gaseous CaI2, name: calcium diiodide by ωB97M-V//ωB97X-D3(BJ) -> Ca 4s share of the extra electron's orbital in the relaxed anion 68 %, I 5p share of the extra electron's orbital in the relaxed anion 7 %, share of the extra electron's orbital in the relaxed anion that lies outside the free atoms' occupied shells 22 %, root-mean-square radius of the extra electron's orbital in the relaxed anion 2.7 Å
gaseous CaH2, name: calcium dihydride by ωB97M-V//ωB97X-D3(BJ) -> Ca 4s share of the extra electron's orbital in the relaxed anion 41 %, H 1s share of the extra electron's orbital in the relaxed anion 14 %, share of the extra electron's orbital in the relaxed anion that lies outside the free atoms' occupied shells 45 %, root-mean-square radius of the extra electron's orbital in the relaxed anion 3.2 Å